Formula; Symmetry; System; Functional; Remark; Substitution energy [eV]
monoclinic Cu2ZnSnSe3Te; Cm; phosphorus substituting for tellurium (P_Te), 1-in-4 replacement; GGA-PBEsol; -; 0.33
pyrite-type SnO2; Pa-3; lead substituting for tin (Pb_Sn), 1-in-8 replacement; TM; doubtful: it includes the strain energy of another functional's geometry; 2.68
tetragonal Co2NiAl; P4/mmm; gallium substituting for aluminum (Ga_Al), 1-in-8 replacement; PET-OMat-S (machine-learned potential); -; 0.56
PtTe; R-3m; Mo substituting for Pt, 1 in 14; r2SCAN-L; doubtful: it includes the strain energy of another functional's geometry; 1.29
trigonal ordered Hf0.75Zr0.25S1.75Se0.25; P3m1; antimony substituting for hafnium (Sb_Hf) (site 2 of 3), 1-in-12 replacement; SevenNet-0 (machine-learned potential); doubtful: it includes the strain energy of another functional's geometry; 3.92
tetragonal AuCu2In; I-4m2; platinum substituting for gold (Pt_Au), 1-in-9 replacement; r2SCAN meta-GGA; -; -0.72
trigonal Pd6SiSb2; P31m; bismuth substituting for antimony (Bi_Sb), 1-in-12 replacement; r2SCAN+rVV10; -; 0.54
tetragonal Zr3GeO8; I-42m; tin substituting for zirconium (Sn_Zr) (8-fold site), 1-in-12 replacement; DFT-LDA; doubtful: it includes the strain energy of another functional's geometry; 6.86
InGaNSb; Pmn21; Si substituting for N, 1 in 8; DFT-LDA; doubtful: it includes the strain energy of another functional's geometry; 0.47
orthorhombic Ca5Ag2Cd; Fmmm; indium substituting for silver (In_Ag), 1-in-8 replacement; HSE06 hybrid DFT; -; -0.32
Sc2Al3N5; Imm2; S substituting for N (next to 4 Al), 1 in 25; vdW-DF-cx; doubtful: it includes the strain energy of another functional's geometry; 1.80
trigonal Ca3PdAl3Ge2; P31m; gallium substituting for germanium (Ga_Ge), 1-in-6 replacement; PET-OMat-S (machine-learned potential); -; 0.64
Mg2Cd3Se5; Cm; Sb substituting for Se (site 1 of 5), 1 in 15; r2SCAN meta-GGA; -; 2.80
tetragonal FePdNi2N; P4/mmm; zinc substituting for iron (Zn_Fe), 1-in-6 replacement; HSE06 hybrid DFT; doubtful: it includes the strain energy of another functional's geometry; 0.56
tetragonal SrMg6Al2; P4/mmm; potassium substituting for strontium (K_Sr), 1-in-4 replacement; HSE06 hybrid DFT; -; 1.55
tetragonal Hf2Si; I4/mcm; tungsten substituting for hafnium (W_Hf), 1-in-16 replacement; MS1; doubtful: it includes the strain energy of another functional's geometry; 0.97